Simulation summary

r2SCAN+rVV10 gives the reaction P-O + HBr → P-Br + H-O of one molecule with one P-O bond in phosphosilicate glass with one P to eight Si (modelled as Si32P4O74) (at one 1.6 Å bond picked for a low transition state, with the attacked P bonded to 4 O, and the leaving O to 2 P at an angle of 133° to the bond, before the molecule comes) (remark: the glass is a bond-switching model) a net Bader charge of the phosphorus atom under attack of 3.76 e and a Bader charge on the leaving O atom of -1.57 e.
r2SCAN+rVV10 gives the reaction P-O + HCl → P-Cl + H-O of one molecule with one P-O bond in borophosphosilicate glass with a 3:2:14 molar ratio of boron to phosphorus to silicon (model composition Si28B6P4O75) (in the product state for a representative 1.56 Å P–O bond, attacked P coordinated by 4 O, leaving O by 1 P and 1 Si at 147° to the bond) (remark: the glass is a bond-switching model) a net Bader charge of the phosphorus atom under attack of 3.57 e, a Bader charge on the leaving O atom of -1.48 e, a Bader charge on the Cl atom of the molecule of -0.60 e and a partial charge (Bader) on the transferred H of 0.65 e.